Calculated properties

1. NbAlPb$_{2}$O$_{6}$ [P4/mmm, tetragonal]: r2SCAN meta-GGA volume 12.2 Å³ per atom
2. InYOSe$_{2}$ [P4/nmm, tetragonal]: DFT (PBEsol) volume 20.7 Å³ per atom
3. Nb$_{3}$Ti [Immm, orthorhombic]: DFT-LDA volume 16.7 Å³ per atom
4. Pb$_{5}$SrSe$_{6}$ [C2/m, monoclinic]: PET-OMat-S (machine-learned potential) volume 30.3 Å³ per atom
5. CdN$_{6}$ [C2, monoclinic], +2.4% [100] uniaxial strain: SevenNet-l3i5+D3(BJ) (machine-learned potential) volume 14.0 Å³ per atom
6. Mg$_{5}$S$_{4}$Te [I-4m2, tetragonal], ε$_{biax}$ = +2.25% in the (001) plane: HSE06 hybrid DFT volume 24.8 Å³ per atom
7. CuRu$_{4}$Ta$_{3}$ [Pmmm, orthorhombic]: HSE06 hybrid DFT volume 15.0 Å³ per atom
8. V$_{2}$MoC$_{2}$ [R-3m, rhombohedral]: HSE06 hybrid DFT volume 10.5 Å³ per atom